Calculated properties

A Ni atom occupying a Co lattice site in TaCo$_3$ in P6$_3$/mmc, No. 194 (site fraction 1/18) was studied in HISS (remark: doubtful: the cells may be in different spin or electronic states, so their differences needn't come from the stated change), where its average DOS within approximately ±0.4 eV of the Fermi level equals 0.351 states/eV per atom.
Experimentally, Mn3Si (Fm-3m) has an ordered moment of 0.19 μB (D0_3, for Mn, 4.2 K, B/D sites). Mn3Si in Fm-3m was studied in HSE06, where its average DOS within approximately ±0.4 eV of the Fermi level equals 0.321 states/eV per atom, its spin polarization near E$_F$ equals -90.16 % and its maximum spin magnetic moment on a single atom equals 1.316 μB.
Within PBEsol, a neutral C interstitial in MnHfAs2 in P-3m1 (32-atom cell) is found to have an average DOS within approximately ±0.4 eV of the Fermi level of 0.540 states/eV per atom, a spin polarization near E$_F$ of -11.56 % and a maximum spin magnetic moment on a single atom of 3.327 μB.
An As atom occupying a Bi lattice site in Mg$_2$InBi in P4/mmm, No. 123 (site fraction 1/8) was studied in r2SCAN+SOC, where its average DOS within approximately ±0.4 eV of the Fermi level equals 0.353 states/eV per atom.
A C atom occupying a B lattice site (4-fold site) in VB$_3$ in C2/m, No. 12 (site fraction 1/18) was studied in GAM, where its average DOS within approximately ±0.4 eV of the Fermi level equals 0.171 states/eV per atom.
Co substituting for Al (6-fold site) in Nb6Al7 in R-3m (1 in 28) was studied in BEEF-vdW, where its average DOS within approximately ±0.4 eV of the Fermi level equals 0.587 states/eV per atom.
The neutral vacancy in americium (Am) in I4/mmm, No. 139 (32 atoms per supercell) was studied in LDA, where its average DOS within approximately ±0.4 eV of the Fermi level equals 2.119 states/eV per atom, its spin polarization near E$_F$ equals 4.13 %, its net spin magnetic moment per cell equals 6.739 μB and its maximum spin magnetic moment on a single atom equals 6.016 μB.
A S atom occupying an O lattice site (next to 4 Ba and 2 La) in Ba$_3$LaO$_4$ in P-1, No. 2 (site fraction 1/16) was studied in WC, where its average DOS within approximately ±0.4 eV of the Fermi level equals 0.230 states/eV per atom.
CaPtZnAl$_2$ in I4mm, No. 107 was studied in HISS, where its average DOS within approximately ±0.4 eV of the Fermi level equals 0.406 states/eV per atom.
Within r2SCAN, a Hg atom occupying an Au lattice site (site 1 of 2) in Mg$_4$Pd$_5$Au$_4$ in C2/m, No. 12 (x_Hg = 25%) is found to have an average DOS within approximately ±0.4 eV of the Fermi level of 0.314 states/eV per atom.
The neutral As self-interstitial in La$_2$Ir$_4$GeAs$_3$ in P-4m2, No. 115 (30 atoms per supercell) was studied in r2SCAN, where its average DOS within approximately ±0.4 eV of the Fermi level equals 0.481 states/eV per atom.
A Hg atom occupying a Zn lattice site (next to 6 Pd and 8 Zn) in Pd$_2$Zn$_3$ in R-3m, No. 166 (site fraction 1/21) was studied in r2SCAN (remark: doubtful), where its average DOS within approximately ±0.4 eV of the Fermi level equals 0.214 states/eV per atom.
Ca$_5$Hg$_3$ in Fmmm, No. 69 was studied in r2SCAN+SOC, where its average DOS within approximately ±0.4 eV of the Fermi level equals 0.777 states/eV per atom.
Within v2-sregTM, Nb$_2$Si$_3$C$_5$ in P3m1, No. 156 is found to have an average DOS within approximately ±0.4 eV of the Fermi level of 0.339 states/eV per atom.
Within LDA, a neutral interstitial C atom in HfPd$_{14}$Al in P4/mmm, No. 123 (32 atoms per supercell) is found to have an average DOS within approximately ±0.4 eV of the Fermi level of 0.851 states/eV per atom.
Within HSE06, Cu substituting for Rh (site 2 of 3) in La2ScRh4Si3 in C222 (1 in 12) is found to have an average DOS within approximately ±0.4 eV of the Fermi level of 0.449 states/eV per atom.
Within r2SCAN, TiMo$_3$Se$_3$Te$_5$ in P1, No. 1 is found to have an average DOS within approximately ±0.4 eV of the Fermi level of 0.420 states/eV per atom.
Ta$_4$AuSiC$_2$ in P-6m2, No. 187 was studied in r2SCAN, where its average DOS within approximately ±0.4 eV of the Fermi level equals 0.396 states/eV per atom.
The neutral Te vacancy (next to 3 Ag and 3 Sb) in silver antimony ditelluride (AgSbTe$_2$) in P-3m1, No. 164 (36 atoms per supercell) was studied in optB88-vdW, where its average DOS within approximately ±0.4 eV of the Fermi level equals 0.408 states/eV per atom.
La$_3$InGe in Fmmm, No. 69 was studied in HSE06, where its average DOS within approximately ±0.4 eV of the Fermi level equals 0.645 states/eV per atom.
Zn substituting for Sn in IrSn2 in Fm-3m (1 in 16) was studied in PBEsol, where its average DOS within approximately ±0.4 eV of the Fermi level equals 0.459 states/eV per atom.
A Sn atom occupying an Al lattice site (next to 8 Al and 4 Rh) in Rh$_2$Al$_5$ in P6$_3$/mmc, No. 194 (site fraction 1/20) was studied in HLE17, where its average DOS within approximately ±0.4 eV of the Fermi level equals 0.228 states/eV per atom.
Within OFR2, a La atom occupying a Zr lattice site in AlB2-type zirconium boride (site fraction 1/8) is found to have an average DOS within approximately ±0.4 eV of the Fermi level of 0.125 states/eV per atom.
A Ge atom occupying a Ga lattice site (site 3 of 3) in HfNi$_6$Ga$_6$ in C2/m, No. 12 (site fraction 1/12) was studied in optPBE-vdW, where its average DOS within approximately ±0.4 eV of the Fermi level equals 0.615 states/eV per atom.
A Re atom occupying a Si lattice site in tetragonal yttrium disilicide (site fraction 1/20) was studied in PBEsol, where its average DOS within approximately ±0.4 eV of the Fermi level equals 0.463 states/eV per atom.
Ta$_3$W$_2$Fe in P4/mmm, No. 123 was studied in r2SCAN, where its average DOS within approximately ±0.4 eV of the Fermi level equals 0.656 states/eV per atom, its spin polarization near E$_F$ equals 19.28 % and its maximum spin magnetic moment on a single atom equals 1.709 μB.
Within PBEsol, Ti$_4$Pt$_2$Si$_3$Ge in Amm2, No. 38 is found to have an average DOS within approximately ±0.4 eV of the Fermi level of 0.622 states/eV per atom, a G$_{Hill}$ of 99.42 GPa, an E$_{VRH}$ of 251.3 GPa, a max. Γ phonon freq. (computed cell) of 468.9 cm⁻¹, a ΔE$_{mix}$ vs. P4/mbm Ti$_2$PtSi$_2$ and P4/mbm Ti$_2$PtGe$_2$ of 1.284 meV/atom and a ν$_{VRH}$ of 0.264.
A Cd atom occupying an Al lattice site (next to 1 Al, 10 Fe and 3 Ga) in Fe$_7$GaAl$_4$ in P-3m1, No. 164 (site fraction 1/12) was studied in r2SCAN, where its average DOS within approximately ±0.4 eV of the Fermi level equals 0.516 states/eV per atom, its spin polarization near E$_F$ equals -39.36 %, its net spin magnetic moment per cell equals 51.27 μB and its maximum spin magnetic moment on a single atom equals 2.723 μB.
AgAu$_5$O$_4$ in C2/m, No. 12 was studied in AM05, where its average DOS within approximately ±0.4 eV of the Fermi level equals 0.443 states/eV per atom and its ΔE$_{mix}$ vs. R-3m Ag$_3$O$_2$ and R-3m Au$_3$O$_2$ equals -14.63 meV/atom.
Within LDA+U, LaSn$_2$O$_6$ in I-42m, No. 121 is found to have an average DOS within approximately ±0.4 eV of the Fermi level of 0.718 states/eV per atom.
Within BEEF-vdW, YIr3B2 in P6/mmm is found to have an average DOS within approximately ±0.4 eV of the Fermi level of 0.367 states/eV per atom, a G$_{Hill}$ of 130.0 GPa, an E$_{VRH}$ of 330.6 GPa, an elastic stiffness c11 of 445.6 GPa, an elastic stiffness c12 of 127.0 GPa and an elastic stiffness c13 of 170.4 GPa.
The neutral C vacancy in Ta$_2$RhC in R-3m, No. 166 (28 atoms per supercell) was studied in r2SCAN+SOC, where its average DOS within approximately ±0.4 eV of the Fermi level equals 0.593 states/eV per atom.